Calculated properties

Within DFT-PBEsol, interphase-boundary diffusion of O along the coincidence-matched Cu(111)/Ru(0001) interface (near-coincidence match 13:12, rotated through 16.1°, Ru layer strained in plane by -2.7% and -2.7%) (remark: the same calculation in r2SCAN missed its lab check; an idealized interface; metastable, as the host can rebuild around the defect) is found to have an E_seg relative to the most stable bulk Cu site (negative = bound) of -0.91 eV.

Within DFT (r2SCAN), B diffusion along the coincidence interface of Cu(111) with N-terminated WC-type TaN(0001) (matched at 4:3 surface cells, rotated by 30°, TaN strained by -0.6% and -0.6%) (remark: this method missed its lab check; an idealized interface) is found to have an E_seg relative to the most stable bulk Cu site (negative = bound) of -1.49 eV.